* CrMg2O4 [C2/c, #15]: r2SCAN+U Cr 3d orbital occupancy per atom 3.9, Cr 3d-band center vs. VBM (occupied states) -3.16 eV, O 2p orbital occupancy per atom 5.2, O 2p-band center vs. VBM (occupied states) -2.87 eV
* ZrAg4F10 [I4/m, #87]: HSE calculated direct gap Eg^dir 0.51 eV
* CeLa2Cs3Se6 [C2/m, #12]: r2SCAN+rVV10 V/N 35.5 Å³ per atom
* CuRhNiSc [Pmmm, #47]: r²SCAN average QTAIM atomic volume of Sc 9.4 Å3, average QTAIM atomic volume of Ni 13.7 Å3, average QTAIM atomic volume of Rh 18.0 Å3, average QTAIM atomic volume of Cu 13.1 Å3
* In4ZnAu3La2 [P-4m2, #115]: r²SCAN real relative permittivity (n² − k²) at 633 nm -5.0, imaginary dielectric function ε2(633 nm) 17
* NbCa5N5 [Pbcm, #57]: r²SCAN enthalpy of formation -1.27 eV/atom
* LiNaRbSb [R3m, #160]: r2SCAN+rVV10 shifted to the HSE06 gap long-wavelength limit of the optical refractive index n∞ 2.57, ε_inf 6.62, n(589 nm) 3.18, double refraction at long wavelengths 0.039, birefringence (λ = 589 nm) 0.397, photon energy hν at the 1 per micron onset of direct absorption 0.76 eV
* Mn2SrSi2 [I4/mmm, #139]: r²SCAN imaginary part of the dielectric constant due to interband transitions at 0.5 eV 17, imaginary part of the dielectric constant due to interband transitions at 0.75 eV 10, imaginary part of the dielectric constant due to interband transitions at 1 eV 8.7, imaginary part of the dielectric constant due to interband transitions at 1.25 eV 9.8, imaginary part of the dielectric constant due to interband transitions at 1.5 eV 15, imaginary part of the dielectric constant due to interband transitions at 2 eV 20
* Pd2MgSc2 [Immm, #71]: r²SCAN plasma frequency ωp 4.13 eV, Fermi-surface rms average of vF 4.10 ×10⁵ m/s, ρ0λ product 12.9 ×10⁻¹⁶ Ω m², plasma frequency along the direction where it is lowest 2.88 eV, maximum plasma frequency 5.63 eV, product of bulk resistivity and mean free path (ρ0λ) along the optimal axis 7.80 ×10⁻¹⁶ Ω m²
* C2H8Cl2CoN4S2 [Cc, #9]: HSE calculated band-gap energy 3.68 eV
* Zn3CuSr2 [Fmmm, #69]: r²SCAN Sr 4d contribution to N(EF) in states per eV per Sr atom 0.86, Cu 3d contribution to N(EF) in states per eV per Cu atom 0.069, Zn 3d contribution to N(EF) in states per eV per Zn atom 0.006
* Ag2BaSiTeS3 [P1, #1]: r2SCAN+rVV10 shifted to the HSE06 gap calculated offset of the absorption onset above the band gap 0.94 eV, photon energy hν at the 10 per micron onset of direct absorption 3.23 eV, direct-transition absorption coefficient α(589 nm) 0.15 per μm, theoretical maximum power conversion efficiency of a 0.5 μm thick solar cell from direct absorption 9.0 %
* MnY3K3S8 [R-3m, #166]: r2SCAN+rVV10 m* of holes parallel to the (001) plane 0.70 mₑ, mh* (∥ c) 8.2 mₑ
* In4IrRhLa2 [Amm2, #38]: r²SCAN V/N 23.3 Å³ per atom
* RuMnCr2 [P4mm, #99]: r²SCAN volume dependence of the magnetic moment, ∂ln m/∂ln V 1.37, K 134 GPa
* Cu3Ca2Ge5 [Ibam, #72]: r²SCAN density of states at the Fermi level 0.23 per eV per atom